First-principles data

Compound & Symmetry & Case & Functional & Result \\
\hline
In8Sn3Bi2 & C2/m & 119Sn Mössbauer spectrum & r²SCAN & average isomer shift relative to CaSnO$_{3}$ or SnO$_{2}$ 2.78 mm/s \\
trigonal CdCa$_{2}$Cs$_{3}$Br$_{9}$ & P$\bar{3}$m1, #164 & - & r²SCAN+rVV10 & cell volume per atom 35.1 Å^3/atom \\
Na3Sr2EuBiP2 & Amm2 & - & r²SCAN+rVV10 & Eu-projected spin moment magnitude from a calculation with spin-orbit coupling 6.89 Bohr magnetons; total spin magnetic moment with spin-orbit coupling 6.98 μB per formula unit \\
orthorhombic In$_{2}$PtZr & Cmcm, #63 & - & r²SCAN & imaginary dielectric function ε$_{2}$ (interband only) at 0.5 eV 36; imaginary dielectric function ε$_{2}$ (interband only) at 0.75 eV 37; imaginary dielectric function ε$_{2}$ (interband only) at 1 eV 45; imaginary dielectric function ε$_{2}$ (interband only) at 1.25 eV 40; imaginary dielectric function ε$_{2}$ (interband only) at 1.5 eV 28; imaginary dielectric function ε$_{2}$ (interband only) at 2 eV 24 \\
monoclinic NiY$_{6}$Se$_{3}$S$_{2}$ & C2/m, #12 & - & r²SCAN & electric field gradient (EFG) V$_{zz}$ at nickel nuclei -1.94 ×10²¹ V/m²; Ni-site field-gradient asymmetry parameter 0.85; absolute value of the nuclear quadrupole coupling constant of nickel 7.61 MHz; frequency of the uppermost Ni NQR line 4.24 MHz; electric field gradient (EFG) V$_{zz}$ at sulfur nuclei 0.12 ×10²¹ V/m²; S-site field-gradient asymmetry parameter 0.96 \\
Li2TlNpO6 & R3 & - & r²SCAN & formation energy per atom -2.05 eV/atom \\
hexagonal Ti$_{4}$C$_{3}$P & P6$_{3}$/mmc, #194 & - & r²SCAN & ⟨V$_{Bader}$⟩(Ti) 8.2 Å3; ⟨V$_{Bader}$⟩(C) 13.0 Å3; ⟨V$_{Bader}$⟩(P) 18.9 Å3 \\
rhombohedral Ta$_{4}$Ca$_{3}$O$_{12}$F$_{2}$ & R$\bar{3}$m, #166 & - & r²SCAN shifted to the HSE06 gap & threshold energy for direct absorption of 1 per micrometer 5.44 eV; calculated excess of the optical onset over the energy gap 0.34 eV; threshold energy for direct absorption of 10 per micrometer 5.94 eV; direct optical absorption coefficient α at λ = 589 nm 0.00 per μm; limiting efficiency of a 0.5-micrometre-thick solar cell based on the direct absorption spectrum 0.0 % \\
orthorhombic Rh$_{2}$CoMn$_{3}$As$_{3}$ & Amm2, #38 & - & r²SCAN & 4s-projected electron count per As site in the occupied bands 1.6; As 4s-band center vs. E$_{F}$ (occupied states) -12.71 eV; 4p-projected electron count per As site in the occupied bands 3.9; As 4p-band center vs. E$_{F}$ (occupied states) -5.05 eV \\
tetragonal AuRh$_{2}$Ba$_{5}$ & I4/mcm, #140 & - & r²SCAN & 5p-projected electron count per Ba site in the occupied bands 6.0; Ba 5p-band center vs. E$_{F}$ (occupied states) -14.06 eV; 4d-projected electron count per Rh site in the occupied bands 9.0; Rh 4d-band center vs. E$_{F}$ (occupied states) -1.68 eV; 5d-projected electron count per Au site in the occupied bands 9.9; Au 5d-band center vs. E$_{F}$ (occupied states) -4.43 eV \\
hexagonal AuYO$_{2}$ & P6$_{3}$/mmc, #194 & - & HSE06 & calculated band gap 3.65 eV \\
Sn3Se2Cl2 & C2/m & - & r²SCAN+rVV10 shifted to the HSE06 gap & calculated excess of the optical onset over the energy gap 0.52 eV; threshold energy for direct absorption of 10 per micrometer 1.97 eV; limiting efficiency of a 0.5-micrometre-thick solar cell based on the direct absorption spectrum 18.3 % \\
C18H18N4O4 & P-1 & - & r²SCAN+rVV10 & calculated band gap 2.43 eV \\
cubic AgPdSrBa & F$\bar{4}$3m, #216 & - & r²SCAN & L* 74; a* -1; b* (CIELAB color) -3; C* (CIELAB color) 3 \\
Sc4Cu3Ag & Pmmm & - & r²SCAN & hyperbolic spectral bandwidth Δ(ħω) 0.00 eV; absorptive part ε$_{2}$ of the interband dielectric function averaged from 800 to 2500 nm 19 \\
monoclinic NbPuO$_{4}$ & C2/c, #15 & - & r²SCAN & cell volume per atom 13.1 Å^3/atom \\
hexagonal Pb$_{3}$CdCa$_{5}$ & P6$_{3}$/mcm, #193 & - & r²SCAN & theoretical density 5.71 g cm⁻³ \\
RbAgPuBr6 & P-31c & - & r²SCAN+rVV10 & Pu-projected spin moment magnitude from a calculation with spin-orbit coupling 3.83 Bohr magnetons \\
hexagonal NiPrP & P6$_{3}$/mmc, #194 & - & r²SCAN & electric field gradient (EFG) V$_{zz}$ at nickel nuclei 6.27 ×10²¹ V/m²; Ni-site field-gradient asymmetry parameter 0.00; absolute value of the nuclear quadrupole coupling constant of nickel 24.6 MHz; frequency of the uppermost Ni NQR line 12.3 MHz; electric field gradient (EFG) V$_{zz}$ at phosphorus nuclei -1.01 ×10²¹ V/m²; P-site field-gradient asymmetry parameter 0.00 \\
monoclinic AlHCl$_{4}$ & C2/c, #15 & - & r²SCAN+rVV10 & formation energy per atom -1.39 eV/atom \\
monoclinic PtIrCa$_{4}$ & C2/c, #15 & - & r²SCAN & small-sphere absorption in water over the 400–700 nm range 27 μm²/μm³; small-sphere absorption in water over the 700–1350 nm range 7.4 μm²/μm³ \\
RbBr·H2O & Pmma & - & r²SCAN+SOC & magnitude of the valence-band spin splitting 0.00 meV; k-linear spin-splitting coefficient of the valence band 0.00 eV Å; CB spin splitting 0.00 meV; conduction-band spin-splitting coefficient α 0.00 eV Å \\
monoclinic PaInTl$_{2}$S$_{4}$ & P2/m, #10 & - & r²SCAN+rVV10 shifted to the HSE06 gap & refractive index at 589 nm nearly normal to the ab plane 3.06; refractive index n along [010] at λ = 589 nm 3.19; refractive index at 589 nm for light polarized at 5° to a 3.68 \\
VMn6Ge & P4/mmm & - & r²SCAN & mean net atomic charge of V from Bader analysis 0.52 e; mean net atomic charge of Mn from Bader analysis 0.07 e; mean net atomic charge of Ge from Bader analysis -0.94 e \\
orthorhombic ZrHf$_{6}$Mg & Amm2, #38 & - & r²SCAN & intraband plasma frequency 2.30 eV; Fermi-surface rms average of v$_{F}$ 2.72 ×10⁵ m/s; figure of merit ρ$_{0λ}$ 26.6 ×10⁻¹⁶ Ω m²; lowest Drude plasma frequency 1.99 eV; maximum plasma frequency 2.47 eV; resistivity–mean free path product along the best axis 24.3 ×10⁻¹⁶ Ω m² \\
CuInUSe3 & Cmcm & - & r²SCAN+rVV10 & energy separation to the next valence band of the same spin 0.19 eV \\
orthorhombic MnWTa$_{2}$ & Pmma, #51 & - & r²SCAN & intraband plasma frequency 5.54 eV; Fermi-surface rms average of v$_{F}$ 5.92 ×10⁵ m/s; figure of merit ρ$_{0λ}$ 10.2 ×10⁻¹⁶ Ω m²; lowest Drude plasma frequency 4.88 eV; maximum plasma frequency 6.16 eV; resistivity–mean free path product along the best axis 8.48 ×10⁻¹⁶ Ω m² \\
orthorhombic Al$_{3}$Au$_{8}$Cu$_{2}$ & Cmmm, #65 & - & r²SCAN & electric field gradient (EFG) V$_{zz}$ at copper nuclei 1.27 ×10²¹ V/m²; Cu-site field-gradient asymmetry parameter 0.06; absolute value of the nuclear quadrupole coupling constant of copper 6.77 MHz; frequency of the uppermost Cu NQR line 3.39 MHz \\
orthorhombic SnGa$_{2}$Nb$_{5}$ & Fmmm, #69 & - & r²SCAN & cell volume per atom 17.6 Å^3/atom \\
tetragonal GaAgMg & I4mm, #107 & - & r²SCAN & ⟨V$_{Bader}$⟩(Mg) 6.2 Å3; ⟨V$_{Bader}$⟩(Ag) 24.4 Å3; ⟨V$_{Bader}$⟩(Ga) 22.6 Å3 \\
orthorhombic BiIn$_{2}$Ca$_{8}$ & Immm, #71 & - & r²SCAN & intraband plasma frequency 2.01 eV; Fermi-surface rms average of v$_{F}$ 3.21 ×10⁵ m/s; figure of merit ρ$_{0λ}$ 41.7 ×10⁻¹⁶ Ω m²; lowest Drude plasma frequency 1.87 eV; maximum plasma frequency 2.10 eV; resistivity–mean free path product along the best axis 39.0 ×10⁻¹⁶ Ω m² \\
tetragonal Al$_{3}$AgPd$_{4}$La$_{2}$ & P$\bar{4}$m2, #115 & - & r²SCAN & shear modulus 18.6 GPa; Young's modulus 52.5 GPa; lateral contraction ratio ν 0.41; theoretical density 7.38 g cm⁻³; bulk modulus 100 GPa; elastic anisotropy (universal index) 1.0 \\